r2SCAN predicts that TaWB (Ima2) has a formation energy of -0.46 eV per atom.
r2SCAN predicts that Y3NiAl3Ge2 (P-62m) has a formation energy of -0.81 eV per atom.
r2SCANh gives Zn16HfTi7O32 (C2/m) a formation energy of -2.39 eV per atom.
r2SCAN predicts that Pd15AuSb4 (P4/mmm) has a formation energy of -0.33 eV per atom.